Calculated properties

We ran r2SCAN+rVV10 on Y5AuTe4 [I4/m] and found that its shear modulus is 35 GPa and its Young's modulus is 89 GPa.

We ran r2SCAN meta-GGA on BaAl4O7 [Pnma] and found that its shear modulus is 35 GPa and its Young's modulus is 81 GPa.

We ran r2SCAN+U on CaMn4Si5O15 [P-1] and found that its shear modulus is 50 GPa and its Young's modulus is 130 GPa.

When Ba2Sr6Ni [Fm-3m] is calculated with DFT (PBEsol), the shear modulus is 7 GPa and the Young's modulus is 19 GPa.

We ran r2SCAN+rVV10 on As8Te3 [R-3m] and found that its shear modulus is 27 GPa and its Young's modulus is 65 GPa.

When Al2Se2S [Imm2] is calculated with r2SCAN meta-GGA, the shear modulus is 22 GPa and the Young's modulus is 54 GPa.

We ran DFT (PBEsol) on TiIrGe [Ima2] and found that its shear modulus is 72 GPa and its Young's modulus is 193 GPa.

We ran r2SCAN+rVV10 on zinc phosphinate [Pmma] and found that its shear modulus is 13 GPa and its Young's modulus is 35 GPa.